Calculated properties

Calculations on polar orthorhombic (Pca21) HfO2 with Ba on 9.38% of the cation sites and compensating vacancies on 4.69% of the O sites (stress-free, one quasi-random Hf29Ba3O61 cell, uniform polarization reversal with the polar and spacer layers swapping roles) with r²SCAN+rVV10 (remark: this method missed its lab check; a more distorted form of the stress-free polar phase is lower; includes an atom's hop to another site; another path to the same state is lower; real films switch at far lower fields) yield an intrinsic coercive field from the maximum slope of the switching path, forward of 13.2 MV/cm and a backward-switching intrinsic E<sub>c</sub>, from the steepest gradient of the energy–polarization path of 11.9 MV/cm.
Calculations on polar orthorhombic (Pca21) Hf<sub>0.5</sub>Zr<sub>0.5</sub>O<sub>2</sub> with La on 6.25% of the cation sites and compensating vacancies on 1.56% of the O sites ((001) film at 0% biaxial strain, one quasi-random Hf15Zr15La2O63 cell, uniform polarization reversal through the tetragonal structure) with DFT (PBEsol) (remark: the same calculation in r2SCAN+rVV10 missed its lab check; the tetragonal structure is distorted; real films switch at far lower fields) yield an intrinsic coercive field from the maximum slope of the switching path, forward of 10.5 MV/cm and a backward-switching intrinsic E<sub>c</sub>, from the steepest gradient of the energy–polarization path of 7.8 MV/cm.
With DFT (LDA), we obtain for polar orthorhombic (Pca21) HfO<sub>2</sub> with Si on 6.25% of the cation sites ((001) film at -3% biaxial strain, one quasi-random Hf30Si2O64 cell, uniform polarization reversal with the polar and spacer layers swapping roles) (remark: the same calculation in r2SCAN+rVV10 missed its lab check; real films switch at far lower fields) an intrinsic coercive field from the maximum slope of the switching path, forward of 18.4 MV/cm and a backward-switching intrinsic E<sub>c</sub>, from the steepest gradient of the energy–polarization path of 18.2 MV/cm.
With DFT (r2SCAN), we obtain for polar orthorhombic (Pca21) HfO2 with Y on 12.5% of the cation sites and compensating vacancies on 3.12% of the O sites (stress-free, one quasi-random Hf28Y4O62 cell, uniform polarization reversal with the polar and spacer layers swapping roles) (remark: the same calculation in r2SCAN+rVV10 missed its lab check; real films switch at far lower fields) an intrinsic coercive field from the maximum slope of the switching path, forward of 9.6 MV/cm and a backward-switching intrinsic E<sub>c</sub>, from the steepest gradient of the energy–polarization path of 3.6 MV/cm.
Calculations on Be and Si co-doped wurtzite AlN (12.5% and 12.5% of cation sites, respectively) (stress-free, one quasi-random Al36Be6Si6N48 cell, uniform polarization reversal through the layered hexagonal structure) with r²SCAN+rVV10 (remark: this method missed its lab check; real films switch at far lower fields) yield an intrinsic coercive field from the maximum slope of the switching path, forward of 33.8 MV/cm and a backward-switching intrinsic E<sub>c</sub>, from the steepest gradient of the energy–polarization path of 33.2 MV/cm.
Calculations on polar orthorhombic (Pca21) ZrO<sub>2</sub> with Ca on 3.12% of the cation sites and compensating vacancies on 1.56% of the O sites ((001) film at +1% biaxial strain, one quasi-random Zr31CaO63 cell, uniform polarization reversal through the tetragonal structure) with DFT (PBEsol) (remark: the same calculation in r2SCAN+rVV10 missed its lab check; real films switch at far lower fields) yield an intrinsic coercive field from the maximum slope of the switching path, forward of 8.1 MV/cm and a backward-switching intrinsic E<sub>c</sub>, from the steepest gradient of the energy–polarization path of 6.1 MV/cm.
Calculations on polar orthorhombic (Pca21) HfO<sub>2</sub> with Sc on 6.25% of the cation sites and compensating vacancies on 1.56% of the O sites (stress-free, one quasi-random Hf30Sc2O63 cell, uniform polarization reversal through the tetragonal structure) with DFT (PBEsol) (remark: the same calculation in r2SCAN+rVV10 missed its lab check; real films switch at far lower fields) yield an intrinsic coercive field from the maximum slope of the switching path, forward of 15.7 MV/cm and a backward-switching intrinsic E<sub>c</sub>, from the steepest gradient of the energy–polarization path of 14.8 MV/cm.
With DFT (r2SCAN), we obtain for polar orthorhombic (Pca21) ZrO2 with Y on 6.25% of the cation sites and Ta on 6.25% of the cation sites ((001) film at +2% biaxial strain, one quasi-random Zr28Y2Ta2O64 cell, uniform polarization reversal with oxygen crossing the cation planes, through Pbcm) (remark: the same calculation in r2SCAN+rVV10 missed its lab check; real films switch at far lower fields) an intrinsic coercive field from the maximum slope of the switching path, forward of 14.9 MV/cm and a backward-switching intrinsic E<sub>c</sub>, from the steepest gradient of the energy–polarization path of 14.9 MV/cm.
Calculations on AlN (wurtzite), In content 8.33% of cation sites ((0001) film at +3% biaxial strain, one quasi-random Al44In4N48 cell, uniform polarization reversal through the layered hexagonal structure) with r²SCAN+rVV10 (remark: this method missed its lab check; real films switch at far lower fields) yield an intrinsic coercive field from the maximum slope of the switching path, forward of 26.8 MV/cm and a backward-switching intrinsic E<sub>c</sub>, from the steepest gradient of the energy–polarization path of 26.7 MV/cm.
Calculations on Zn and Nb co-doped wurtzite GaN (4.17% and 2.08% of cation sites, respectively) (stress-free, one quasi-random Ga45Zn2NbN48 cell, uniform polarization reversal through the layered hexagonal structure) with DFT (r2SCAN) (remark: the same calculation in r2SCAN+rVV10 missed its lab check; real films switch at far lower fields) yield an intrinsic coercive field from the maximum slope of the switching path, forward of 35.2 MV/cm and a backward-switching intrinsic E<sub>c</sub>, from the steepest gradient of the energy–polarization path of 35.2 MV/cm.
Calculations on polar orthorhombic (Pca21) HfO<sub>2</sub> with Mg on 3.12% of the cation sites and compensating vacancies on 1.56% of the O sites ((111) film at +2% biaxial strain, one quasi-random Hf31MgO63 cell, uniform polarization reversal through the tetragonal structure) with DFT (LDA) (remark: the same calculation in r2SCAN+rVV10 missed its lab check; the tetragonal structure is distorted; real films switch at far lower fields) yield an intrinsic coercive field from the maximum slope of the switching path, forward of 13.3 MV/cm and a backward-switching intrinsic E<sub>c</sub>, from the steepest gradient of the energy–polarization path of 11.0 MV/cm.
Calculations on Lu,Ta-codoped polar orthorhombic Hf<sub>0.5</sub>Zr<sub>0.5</sub>O<sub>2</sub> (Pca2₁) with 6.25% Lu and 6.25% Ta on the cation sites (stress-free, one quasi-random Hf14Zr14Lu2Ta2O64 cell, uniform polarization reversal with the polar and spacer layers swapping roles) with r²SCAN+rVV10 (remark: this method missed its lab check; another path to the same state is lower; real films switch at far lower fields) yield an intrinsic coercive field from the maximum slope of the switching path, forward of 15.0 MV/cm and a backward-switching intrinsic E<sub>c</sub>, from the steepest gradient of the energy–polarization path of 15.2 MV/cm.
Calculations on polar orthorhombic (Pca21) HfO<sub>2</sub> with Ni on 6.25% of the cation sites and compensating vacancies on 3.12% of the O sites (stress-free, one quasi-random Hf30Ni2O62 cell, uniform polarization reversal with the polar and spacer layers swapping roles) with DFT (PBEsol) (remark: the same calculation in r2SCAN+rVV10 missed its lab check; another path to the same state is lower; real films switch at far lower fields) yield an intrinsic coercive field from the maximum slope of the switching path, forward of 17.9 MV/cm and a backward-switching intrinsic E<sub>c</sub>, from the steepest gradient of the energy–polarization path of 16.0 MV/cm.
With DFT (r2SCAN), we obtain for polar orthorhombic (Pca21) Hf<sub>0.5</sub>Zr<sub>0.5</sub>O<sub>2</sub> with Sb on 12.5% of the cation sites and compensating vacancies on 3.12% of the O sites (stress-free, one quasi-random Hf14Zr14Sb4O62 cell, uniform polarization reversal through the tetragonal structure) (remark: the same calculation in r2SCAN+rVV10 missed its lab check; real films switch at far lower fields) an intrinsic coercive field from the maximum slope of the switching path, forward of 16.5 MV/cm and a backward-switching intrinsic E<sub>c</sub>, from the steepest gradient of the energy–polarization path of 8.5 MV/cm.
With DFT (LDA), we obtain for Mg and Hf co-doped wurtzite AlN (12.5% and 12.5% of cation sites, respectively) (stress-free, one quasi-random Al36Mg6Hf6N48 cell, uniform polarization reversal through the layered hexagonal structure) (remark: the same calculation in r2SCAN+rVV10 missed its lab check; real films switch at far lower fields) an intrinsic coercive field from the maximum slope of the switching path, forward of 13.5 MV/cm and a backward-switching intrinsic E<sub>c</sub>, from the steepest gradient of the energy–polarization path of 13.8 MV/cm.
Calculations on polar orthorhombic (Pca21) ZrO2 with Ti on 6.25% of the cation sites ((001) film at 0% biaxial strain, one quasi-random Zr30Ti2O64 cell, uniform polarization reversal with oxygen crossing the cation planes, through Pbcm) with r²SCAN+rVV10 (remark: this method missed its lab check; real films switch at far lower fields) yield an intrinsic coercive field from the maximum slope of the switching path, forward of 12.9 MV/cm and a backward-switching intrinsic E<sub>c</sub>, from the steepest gradient of the energy–polarization path of 12.9 MV/cm.